the reaction Ru(cyclo[C(CHCH3)CHCHCHCH])(dmpd)* → Ru(dmpd)* + cyclo[C(CHCH3)CHCHCHCH]* on Ru(10-11), dmpd: 2,4-dimethylpentadienyl by r2SCAN+rVV10//rev-vdW-DF2 (remark: this method puts whole depositions too far uphill; close to its periodic image, so may depend on the cell's size) → reaction energy at infinite separation of the adsorbed species -1.13 eV
*CNH → *CN + *H over Mo(111) by rev-vdW-DF2 (remark: not checked against measurements) → reaction energy at infinite separation of the adsorbed species -0.64 eV